First-principles data

Hf–O bond cleavage in HfF3-OHf(OH)3 (a cluster model of HfO2) by F⁻ in aqueous solution, 3 additional explicit waters, etchant concentration 1 mol/L, via initial coordination of the entering group to the metal
functional: ωB97M-V/SMD//B3LYP-D4
remark: this method missed its lab check; includes the metal's uptake of water; the metal may hold too few waters; forms with a further bridge, which can be much lower, were left out
Gibbs energy of the reactant complex relative to the separated reactants (25 °C): -97.1 kJ/mol
Gibbs energy of the first transition state relative to the separated reactants (Hf-F forms, 25 °C): -77.7 kJ/mol
Gibbs energy of the intermediate relative to the separated reactants (with the bond whole and a new group other than water on the metal, 25 °C): -169.3 kJ/mol
Gibbs energy of the second transition state relative to the separated reactants (Hf-O breaks, 25 °C): -97.4 kJ/mol
Gibbs energy of the product complex relative to the separated reactants (25 °C): -123.0 kJ/mol

breaking of the Si–N bond by two molecules of aqueous HF in a Si(NH2)F2-NHSiH3 cluster representing silicon nitride, 3 additional explicit water molecules, 1 M preassociated etchant, associative pathway
functional: ωB97M-V/C-PCM//B3LYP-D4
remark: this method missed its lab check
Gibbs energy of the reactant complex relative to the separated reactants (25 °C): 36.4 kJ/mol
Gibbs energy of the first transition state relative to the separated reactants (Si-F forms, 25 °C): 38.7 kJ/mol
Gibbs energy of the first intermediate relative to the separated reactants (adduct, 25 °C): -33.3 kJ/mol
Gibbs energy of the second transition state relative to the separated reactants (Si-F forms and H transfer, 25 °C): -15.5 kJ/mol
Gibbs energy of the second intermediate relative to the separated reactants (adduct, 25 °C): -33.9 kJ/mol
Gibbs energy of the third intermediate relative to the separated reactants (adduct, 25 °C): -112.7 kJ/mol

the aqueous cleavage of the Si-O bond of Si(OH)2F-OSiH3 (a cluster model of SiO2) by H3PO4, 4 further explicit waters, etchant at 1 mol/L, associative path
functional: PBE0-D3(BJ)/SMD//B3LYP-D4
remark: this method missed its lab check
Gibbs energy of the reactant complex relative to the separated reactants (25 °C): 9.4 kJ/mol
Gibbs energy of the first transition state relative to the separated reactants (Si-O forms, 25 °C): 36.1 kJ/mol
Gibbs energy of the intermediate relative to the separated reactants (adduct, 25 °C): 20.1 kJ/mol
Gibbs energy of the second transition state relative to the separated reactants (Si-O breaks and H transfer, 25 °C): 59.5 kJ/mol
Gibbs energy of the product complex relative to the separated reactants (25 °C): 25.0 kJ/mol

Si–C bond scission in Si(OSiH3)(OH)2–CH3 (low-k SiCOH cluster model) by HF together with H3O⁺ in water, 3 additional explicit water molecules, 1 M preassociated etchant, associative pathway
functional: ωB97M-V/C-PCM//B3LYP-D4
remark: this method missed its lab check
Gibbs energy of the reactant complex relative to the separated reactants (25 °C): 23.2 kJ/mol
Gibbs energy of the first transition state relative to the separated reactants (Si-F forms and H transfer, 25 °C): 50.3 kJ/mol
Gibbs energy of the intermediate relative to the separated reactants (adduct, 25 °C): 22.3 kJ/mol
Gibbs energy of the second transition state relative to the separated reactants (Si-C breaks and 2 H transfers, 25 °C): 157.4 kJ/mol
Gibbs energy of the product complex relative to the separated reactants (25 °C): -81.7 kJ/mol

H3O⁺-assisted cleavage of the Sn–O bond by HF in water for the SnF3-OSn(OH)3 cluster model of SnO2, with 3 extra waters treated explicitly, 1 mol L⁻¹ preassembled etchant, metal first coordinates the incoming group
functional: ωB97M-V/SMD//B3LYP-D4
remark: this method missed its lab check; includes the metal's uptake of water; the metal may hold too few waters; forms with a further bridge, which can be much lower, were left out
Gibbs energy of the reactant complex relative to the separated reactants (25 °C): -171.2 kJ/mol
Gibbs energy of the first transition state relative to the separated reactants (Sn-F forms and H transfer, 25 °C): -118.5 kJ/mol
Gibbs energy of the intermediate relative to the separated reactants (with the bond whole and a new group other than water on the metal, 25 °C): -198.7 kJ/mol
Gibbs energy of the second transition state relative to the separated reactants (Sn-O breaks, 25 °C): -138.4 kJ/mol

the aqueous cleavage of the Si-O bond of SiF-O at a corner of the prism Si6O9, on the edge between its two triangles, whose other corners bear H (a cluster model of SiO2) by HF2⁻, 3 further explicit waters, etchant at 1 mol/L, associative path
functional: ωB97M-V/C-PCM//B3LYP-D4
remark: this method missed its lab check
Gibbs energy of the reactant complex relative to the separated reactants (25 °C): 35.6 kJ/mol
Gibbs energy of the first transition state relative to the separated reactants (Si-F forms, 25 °C): 41.4 kJ/mol
Gibbs energy of the first intermediate relative to the separated reactants (adduct, 25 °C): 14.0 kJ/mol
Gibbs energy of the second transition state relative to the separated reactants (Si-F forms and H transfer, 25 °C): 27.4 kJ/mol
Gibbs energy of the second intermediate relative to the separated reactants (adduct, 25 °C): 26.5 kJ/mol
Gibbs energy of the third intermediate relative to the separated reactants (adduct, 25 °C): 3.7 kJ/mol

aqueous Sc-N scission with HF as the etching species (ScCl2(H2O)-NHSc(OH)2(H2O) cluster for ScN), 3 additional explicit waters, etchant concentration 1 mol/L, via initial coordination of the entering group to the metal
functional: PBE0-D3(BJ)/SMD//B3LYP-D4
remark: this method missed its lab check; includes the metal's uptake of water; the metal may hold too few waters; forms with a further bridge, which can be much lower, were left out
Gibbs energy of the reactant complex relative to the separated reactants (25 °C): -84.7 kJ/mol
Gibbs energy of the first transition state relative to the separated reactants (Sc-F forms, 25 °C): -54.1 kJ/mol
Gibbs energy of the intermediate relative to the separated reactants (with the bond whole and a new group other than water on the metal, 25 °C): -118.9 kJ/mol
Gibbs energy of the second transition state relative to the separated reactants (Sc-N breaks and 2 H transfers, 25 °C): -60.2 kJ/mol
Gibbs energy of the product complex relative to the separated reactants (25 °C): -174.0 kJ/mol

aqueous cleavage of the Si-O bond of the silicon oxynitride cluster model Si(NH2)(OH)2-OSiH3 by OH⁻ with N(CH3)4⁺, 3 additional explicit water molecules, 1 M preassociated etchant, associative pathway
functional: ωB97M-V/SMD//B3LYP-D4
remark: this method missed its lab check
Gibbs energy of the reactant complex relative to the separated reactants (25 °C): -14.5 kJ/mol
Gibbs energy of the first transition state relative to the separated reactants (Si-O forms, 25 °C): 36.1 kJ/mol
Gibbs energy of the first intermediate relative to the separated reactants (adduct, 25 °C): 2.8 kJ/mol
Gibbs energy of the second transition state relative to the separated reactants (H transfer, 25 °C): 16.2 kJ/mol
Gibbs energy of the second intermediate relative to the separated reactants (adduct, 25 °C): -3.6 kJ/mol
Gibbs energy of the third intermediate relative to the separated reactants (adduct, 25 °C): -14.1 kJ/mol

oxidative reaction of H2O2 with the Si–H bond of the silicon model cluster SiH(SiH3)2–H in aqueous medium, single-step oxidation, etchant concentration 1 mol L⁻¹, no added explicit H2O
functional: PBE0-D3(BJ)/SMD//B3LYP-D4
remark: this method missed its lab check
Gibbs energy of the reactant complex relative to the separated reactants (25 °C): 23.7 kJ/mol
Gibbs energy of the transition state relative to the separated reactants (Si-O forms, H-O forms, Si-H breaks and O-O breaks, 25 °C): 167.6 kJ/mol
Gibbs energy of the product complex relative to the separated reactants (25 °C): -390.6 kJ/mol

the aqueous cleavage of the Si-O bond of Si(OH)2-O in the ring Si(OH)2O(SiH2O)4 (a cluster model of SiO2) by OH⁻ with N(CH3)4⁺, 3 further explicit waters, etchant at 1 mol/L, its parts already together, associative path
functional: ωB97M-V/SMD//B3LYP-D4
remark: this method missed its lab check
Gibbs energy of the reactant complex relative to the separated reactants (25 °C): -36.4 kJ/mol
Gibbs energy of the first transition state relative to the separated reactants (Si-O forms and H transfer, 25 °C): 28.3 kJ/mol
Gibbs energy of the intermediate relative to the separated reactants (adduct, 25 °C): -17.2 kJ/mol
Gibbs energy of the second transition state relative to the separated reactants (Si-O breaks, 25 °C): 7.3 kJ/mol
Gibbs energy of the product complex relative to the separated reactants (25 °C): -32.6 kJ/mol

Sc–O bond cleavage in ScF2(H2O)-OSc(OH)2(H2O) (a cluster model of Sc2O3) by F⁻ in aqueous solution, 3 additional explicit waters, etchant concentration 1 mol/L, via initial coordination of the entering group to the metal
functional: ωB97M-V/SMD//B3LYP-D4
remark: this method missed its lab check; includes the metal's uptake of water; the metal may hold too few waters; forms with a further bridge, which can be much lower, were left out
Gibbs energy of the reactant complex relative to the separated reactants (25 °C): -70.8 kJ/mol
Gibbs energy of the first intermediate relative to the separated reactants (with the bond whole and a new group other than water on the metal, 25 °C): -104.1 kJ/mol
Gibbs energy of the second transition state relative to the separated reactants (2 H transfers, 25 °C): -50.8 kJ/mol
Gibbs energy of the second intermediate relative to the separated reactants (with the bond whole and a new group other than water on the metal, 25 °C): -62.8 kJ/mol
Gibbs energy of the third transition state relative to the separated reactants (Sc-O breaks, 25 °C): -54.6 kJ/mol

cleavage of the Si–Si bond in the Si cluster model SiH2(SiH3)-SiH3 by aqueous HF2⁻, no further explicit solvent waters, etchant at 1 M, associative pathway
functional: DLPNO-CCSD(T)/CBS//B3LYP-D4 plus ωB97M-V/SMD solvation
remark: this method missed its lab check; with so few waters the separated reactants lie too high, so the etchant seems too reactive
Gibbs energy of the reactant complex relative to the separated reactants (25 °C): 27.5 kJ/mol
Gibbs energy of the first transition state relative to the separated reactants (Si-F forms, 25 °C): 73.1 kJ/mol
Gibbs energy of the first intermediate relative to the separated reactants (adduct, 25 °C): 57.2 kJ/mol
Gibbs energy of the second intermediate relative to the separated reactants (with the bond broken and a new group on the center, 25 °C): 82.7 kJ/mol
Gibbs energy of the product complex relative to the separated reactants (25 °C): -71.9 kJ/mol

the aqueous cleavage of the P-O bond of PO(OH)2-OPO(OH)2 (a cluster model of phosphosilicate glass) by F⁻, 3 further explicit waters, etchant at 1 mol/L, associative path
functional: PBE0-D3(BJ)/SMD//B3LYP-D4
remark: this method missed its lab check
Gibbs energy of the reactant complex relative to the separated reactants (25 °C): -68.0 kJ/mol

acid attack by aqueous H3O⁺ on the silicon nitride model cluster SiF3-NHSiH3 with hydrolysis of its Si–N bond, 4 additional explicit H₂O, etchant at 1 mol L⁻¹, associative reaction path
functional: LC-ωPBE-D3(BJ)/SMD//B3LYP-D4
remark: this method missed its lab check; probably too high, as the hydronium must stay beside the bond
Gibbs energy of the reactant complex relative to the separated reactants (25 °C): 27.0 kJ/mol
Gibbs energy of the first transition state relative to the separated reactants (Si-O forms, 25 °C): 39.3 kJ/mol
Gibbs energy of the first intermediate relative to the separated reactants (adduct, 25 °C): 33.4 kJ/mol
Gibbs energy of the second transition state relative to the separated reactants (2 H transfers, 25 °C): 31.2 kJ/mol
Gibbs energy of the second intermediate relative to the separated reactants (adduct, 25 °C): -5.8 kJ/mol
Gibbs energy of the product complex relative to the separated reactants (25 °C): -40.7 kJ/mol

aqueous-phase reaction of H2O with SiF3-SiH2SiH3 (Si cluster model) that breaks the Si-Si bond, neat H₂O, associative path, 3 added explicit H₂O
functional: PBE0-D3(BJ)/SMD//B3LYP-D4
remark: this method missed its lab check
Gibbs energy of the reactant complex relative to the separated reactants (25 °C): 23.1 kJ/mol
Gibbs energy of the first transition state relative to the separated reactants (Si-O forms and H transfer, 25 °C): 51.1 kJ/mol
Gibbs energy of the intermediate relative to the separated reactants (adduct, 25 °C): 5.8 kJ/mol
Gibbs energy of the second transition state relative to the separated reactants (Si-Si breaks and 3 H transfers, 25 °C): 83.6 kJ/mol
Gibbs energy of the product complex relative to the separated reactants (25 °C): -71.3 kJ/mol

aqueous oxidation of the Si-H bond of SiH(NH2)2-H (a cluster model of hydrogen-rich nitride or polysilazane) by peracetic acid, explicit solvation by 3 extra waters, 1 molar etchant, oxidation in more than one elementary step
functional: PBE0-D3(BJ)/SMD//B3LYP-D4
remark: this method missed its lab check
Gibbs energy of the reactant complex relative to the separated reactants (25 °C): 21.3 kJ/mol
Gibbs energy of the intermediate relative to the separated reactants (adduct, 25 °C): -25.0 kJ/mol
Gibbs energy of the second transition state relative to the separated reactants (H-O forms, Si-H breaks and O-O breaks, 25 °C): 16.8 kJ/mol
Gibbs energy of the product complex relative to the separated reactants (25 °C): -504.0 kJ/mol

Si–Ge bond cleavage in Si(GeH3)(OH)2-GeH3 (a cluster model of SiGe) by F⁻ in aqueous solution, 2 additional explicit H₂O, etchant at 1 mol L⁻¹, associative reaction path
functional: LC-ωPBE-D3(BJ)/SMD//B3LYP-D4
remark: this method missed its lab check
Gibbs energy of the reactant complex relative to the separated reactants (25 °C): 3.9 kJ/mol
Gibbs energy of the first transition state relative to the separated reactants (Si-F forms, 25 °C): 30.9 kJ/mol
Gibbs energy of the first intermediate relative to the separated reactants (adduct, 25 °C): 20.8 kJ/mol
Gibbs energy of the second transition state relative to the separated reactants (Si-Ge breaks, 25 °C): 34.5 kJ/mol
Gibbs energy of the second intermediate relative to the separated reactants (with the bond broken and a new group on the center, 25 °C): 17.9 kJ/mol
Gibbs energy of the third transition state relative to the separated reactants (H transfer, 25 °C): 20.6 kJ/mol

neutral hydrolysis in water of the Si–C linkage in SiF3–CH2F (cluster model of a low-k film as made or after plasma exposure), neat H₂O, associative path, 3 added explicit H₂O
functional: PBE0-D3(BJ)/SMD//B3LYP-D4
remark: this method missed its lab check
Gibbs energy of the reactant complex relative to the separated reactants (25 °C): 32.3 kJ/mol
Gibbs energy of the first transition state relative to the separated reactants (Si-O forms and H transfer, 25 °C): 42.4 kJ/mol
Gibbs energy of the intermediate relative to the separated reactants (adduct, 25 °C): 4.1 kJ/mol
Gibbs energy of the second transition state relative to the separated reactants (Si-C breaks and H transfer, 25 °C): 125.4 kJ/mol
Gibbs energy of the product complex relative to the separated reactants (25 °C): -88.6 kJ/mol

oxidation of the Si–C bond in low-k OSG (modeled as a Si(OH)2F-CH3 cluster) by H2O2 in water, explicit solvation by 3 extra waters, 1 molar etchant, oxidation in more than one elementary step
functional: ωB97M-V/C-PCM//B3LYP-D4
remark: this method missed its lab check
Gibbs energy of the reactant complex relative to the separated reactants (25 °C): 19.1 kJ/mol
Gibbs energy of the intermediate relative to the separated reactants (adduct, 25 °C): 80.9 kJ/mol
Gibbs energy of the product complex relative to the separated reactants (25 °C): -320.3 kJ/mol

hydrolytic cleavage in water of the silicon–bromine bond on a halogen-etched silicon surface modeled as a Si(SiH3)3–Br cluster, 1 M etchant, no further explicit water, direct path not via an adduct
functional: PBE0-D3(BJ)/SMD//B3LYP-D4
remark: this method missed its lab check
Gibbs energy of the reactant complex relative to the separated reactants (25 °C): 19.5 kJ/mol
Gibbs energy of the product complex relative to the separated reactants (25 °C): 45.3 kJ/mol

GeH2(OH)-GeH3 as a germanium cluster model, Ge-Ge bond oxidized by H2O2(aq) with F⁻(aq), 3 extra explicit H2O, preassociated etchant at 1 mol/L, concerted oxidation
functional: PBE0-D3(BJ)/SMD//B3LYP-D4
remark: this method missed its lab check
Gibbs energy of the reactant complex relative to the separated reactants (25 °C): 7.2 kJ/mol
Gibbs energy of the transition state relative to the separated reactants (2 Ge-O bonds form, Ge-Ge breaks, O-O breaks and H transfer, 25 °C): 116.7 kJ/mol
Gibbs energy of the product complex relative to the separated reactants (25 °C): -339.8 kJ/mol

aqueous Sc-N scission with H3PO4 as the etching species (ScCl2(H2O)-NHSc(OH)2(H2O) cluster for ScN), 3 additional explicit waters, etchant concentration 1 mol/L, via initial coordination of the entering group to the metal
functional: ωB97M-V/SMD//B3LYP-D4
remark: this method missed its lab check; includes the metal's uptake of water; the metal may hold too few waters; forms with a further bridge, which can be much lower, were left out
Gibbs energy of the reactant complex relative to the separated reactants (25 °C): -122.3 kJ/mol
Gibbs energy of the first transition state relative to the separated reactants (Sc-O forms, 25 °C): -107.0 kJ/mol
Gibbs energy of the intermediate relative to the separated reactants (with the bond whole and a new group other than water on the metal, 25 °C): -162.2 kJ/mol
Gibbs energy of the product complex relative to the separated reactants (25 °C): -205.2 kJ/mol

the aqueous cleavage of the W-O bond of WO2(OH)-OWO2OH (a cluster model of WO3) by HF2⁻, 6 further explicit waters, etchant at 1 mol/L, a path on which the metal first binds the new group
functional: LC-ωPBE-D3(BJ)/SMD//B3LYP-D4
remark: this method missed its lab check; includes the metal's uptake of water; the metal may hold too few waters; forms with a further bridge, which can be much lower, were left out
Gibbs energy of the reactant complex relative to the separated reactants (25 °C): -78.8 kJ/mol
Gibbs energy of the first transition state relative to the separated reactants (W-F forms and H transfer, 25 °C): -58.6 kJ/mol
Gibbs energy of the first intermediate relative to the separated reactants (with the bond whole and a new group other than water on the metal, 25 °C): -93.5 kJ/mol
Gibbs energy of the second transition state relative to the separated reactants (W-F forms and H transfer, 25 °C): -69.7 kJ/mol
Gibbs energy of the second intermediate relative to the separated reactants (with the bond whole and a new group other than water on the metal, 25 °C): -110.6 kJ/mol
Gibbs energy of the third transition state relative to the separated reactants (W-O breaks, 25 °C): -57.5 kJ/mol

cleavage of the Si–Si bond in the Si cluster model SiH(SiH3)2-SiH3 by aqueous HF2⁻, 2 additional explicit H₂O, etchant at 1 mol L⁻¹, associative reaction path
functional: ωB97M-V/C-PCM//B3LYP-D4
remark: this method missed its lab check
Gibbs energy of the reactant complex relative to the separated reactants (25 °C): 35.3 kJ/mol
Gibbs energy of the first transition state relative to the separated reactants (Si-F forms, 25 °C): 73.2 kJ/mol
Gibbs energy of the first intermediate relative to the separated reactants (adduct, 25 °C): 65.1 kJ/mol
Gibbs energy of the second transition state relative to the separated reactants (Si-Si breaks, 25 °C): 105.4 kJ/mol
Gibbs energy of the second intermediate relative to the separated reactants (with the bond broken and a new group on the center, 25 °C): 103.7 kJ/mol
Gibbs energy of the third transition state relative to the separated reactants (H transfer, 25 °C): 108.6 kJ/mol

zirconium silicate model compound SiF3-OZr(OH)3 undergoing Si–O cleavage by HF combined with H3O⁺ in aqueous medium, 3 additional explicit water molecules, 1 M preassociated etchant, associative pathway
functional: ωB97M-V/SMD//B3LYP-D4
remark: this method missed its lab check; includes the metal's uptake of water; the metal may hold too few waters; forms with a further bridge, which can be much lower, were left out
Gibbs energy of the reactant complex relative to the separated reactants (25 °C): -69.6 kJ/mol
Gibbs energy of the first transition state relative to the separated reactants (Si-F forms and H transfer, 25 °C): -57.7 kJ/mol
Gibbs energy of the first intermediate relative to the separated reactants (adduct, 25 °C): -88.4 kJ/mol
Gibbs energy of the second transition state relative to the separated reactants (H transfer, 25 °C): -57.7 kJ/mol
Gibbs energy of the second intermediate relative to the separated reactants (adduct, 25 °C): -70.6 kJ/mol
Gibbs energy of the third transition state relative to the separated reactants (Si-O forms, 25 °C): -59.3 kJ/mol

the aqueous oxidation of the Si-Si bond of SiH-Si at a corner of a ten-atom cage cut from silicon and capped with H, as on a (111) face (a cluster model of silicon) by H2O2 with F⁻, 3 further explicit waters, etchant at 1 mol/L, its parts already together, multistep oxidation
functional: PBE0-D3(BJ)/SMD//B3LYP-D4
remark: this method missed its lab check
Gibbs energy of the reactant complex relative to the separated reactants (25 °C): 27.7 kJ/mol
Gibbs energy of the first transition state relative to the separated reactants (Si-O forms and 2 H transfers, 25 °C): 82.5 kJ/mol
Gibbs energy of the intermediate relative to the separated reactants (with the bond whole, 25 °C): 70.9 kJ/mol
Gibbs energy of the second transition state relative to the separated reactants (Si-O forms, Si-Si breaks, O-O breaks and 4 H transfers, 25 °C): 94.5 kJ/mol
Gibbs energy of the product complex relative to the separated reactants (25 °C): -407.3 kJ/mol

aqueous cleavage of the Hf-O bond of Hf(OH)3-OY(OH)2(H2O) (a cluster model of doped or mixed HfO2) by H3PO4, 3 additional explicit waters, etchant concentration 1 mol/L, via initial coordination of the entering group to the metal
functional: r2SCAN-D4/SMD//B3LYP-D4
remark: this method missed its lab check; includes the metal's uptake of water; the metal may hold too few waters; forms with a further bridge, which can be much lower, were left out
Gibbs energy of the reactant complex relative to the separated reactants (25 °C): -151.3 kJ/mol
Gibbs energy of the first transition state relative to the separated reactants (Hf-O forms, 25 °C): -126.0 kJ/mol
Gibbs energy of the first intermediate relative to the separated reactants (with the bond whole and a new group other than water on the metal, 25 °C): -182.0 kJ/mol
Gibbs energy of the second intermediate relative to the separated reactants (with the bond whole and a new group other than water on the metal, 25 °C): -160.3 kJ/mol
Gibbs energy of the third transition state relative to the separated reactants (Hf-O breaks, 25 °C): -146.9 kJ/mol
Gibbs energy of the product complex relative to the separated reactants (25 °C): -157.2 kJ/mol

the aqueous cleavage of the Si-C bond of Si(OSiH3)(OH)2-CH3 (a cluster model of a low-k organosilicate) by OH⁻ with N(CH3)4⁺, 3 further explicit waters, etchant at 1 mol/L, its parts already together, associative path
functional: PBE0-D3(BJ)/SMD//B3LYP-D4
remark: this method missed its lab check
Gibbs energy of the reactant complex relative to the separated reactants (25 °C): -13.8 kJ/mol
Gibbs energy of the first transition state relative to the separated reactants (Si-O forms, 25 °C): 45.8 kJ/mol
Gibbs energy of the intermediate relative to the separated reactants (adduct, 25 °C): 29.4 kJ/mol
Gibbs energy of the second transition state relative to the separated reactants (Si-C breaks and H transfer, 25 °C): 122.5 kJ/mol
Gibbs energy of the product complex relative to the separated reactants (25 °C): -104.6 kJ/mol

H3O⁺-assisted cleavage of the Sc–O bond by HF in water for the Sc(OH)F(H2O)-OSc(OH)2(H2O) cluster model of Sc2O3, with 3 extra waters treated explicitly, 1 mol L⁻¹ preassembled etchant, metal first coordinates the incoming group
functional: LC-ωPBE-D3(BJ)/SMD//B3LYP-D4
remark: this method missed its lab check; includes the metal's uptake of water; the metal may hold too few waters; forms with a further bridge, which can be much lower, were left out
Gibbs energy of the reactant complex relative to the separated reactants (25 °C): -161.0 kJ/mol

reaction in which H2O2 in water oxidizes the germanium–silicon bond of the SiGe model cluster Ge(OH)F2-SiH3, explicit solvation by 3 extra waters, 1 molar etchant, oxidation in more than one elementary step
functional: ωB97M-V/SMD//B3LYP-D4
remark: this method missed its lab check
Gibbs energy of the reactant complex relative to the separated reactants (25 °C): 17.7 kJ/mol
Gibbs energy of the first intermediate relative to the separated reactants (with the bond broken and nothing in its place, 25 °C): -29.7 kJ/mol
Gibbs energy of the second intermediate relative to the separated reactants (with the bond broken and nothing in its place, 25 °C): -46.0 kJ/mol
Gibbs energy of the third transition state relative to the separated reactants (Si-O forms, Si-O breaks and 2 H transfers, 25 °C): 19.4 kJ/mol
Gibbs energy of the third intermediate relative to the separated reactants (with the bond broken and nothing in its place, 25 °C): -37.6 kJ/mol
Gibbs energy of the fourth transition state relative to the separated reactants (2 H transfers, 25 °C): -32.6 kJ/mol

oxidation by aqueous H2O2 plus HCl of the Si-Si back bond of SiF2-Si on an edge of an H-capped Si10 cluster ((100) model), multi-step oxidation pathway, 3 extra explicit waters, 1 mol L⁻¹ pre-associated etchant
functional: LC-ωPBE-D3(BJ)/SMD//B3LYP-D4
remark: this method missed its lab check
Gibbs energy of the reactant complex relative to the separated reactants (25 °C): 30.2 kJ/mol
Gibbs energy of the intermediate relative to the separated reactants (adduct, 25 °C): 65.6 kJ/mol
Gibbs energy of the second transition state relative to the separated reactants (2 Si-O bonds form, Si-Si breaks, O-O breaks and H transfer, 25 °C): 85.9 kJ/mol
Gibbs energy of the product complex relative to the separated reactants (25 °C): -493.3 kJ/mol

Ta-O bond breaking by H2O in the water-solvated TaO(OH)2-OTaO(OH)2 cluster model of Ta2O5, 1 further explicit water, in pure water, hydrolysis
functional: LC-ωPBE-D3(BJ)/SMD//B3LYP-D4
remark: this method missed its lab check; includes the metal's uptake of water; the metal may hold too few waters; forms with a further bridge, which can be much lower, were left out
Gibbs energy of the reactant complex relative to the separated reactants (25 °C): -39.2 kJ/mol
Gibbs energy of the product complex relative to the separated reactants (25 °C): 18.8 kJ/mol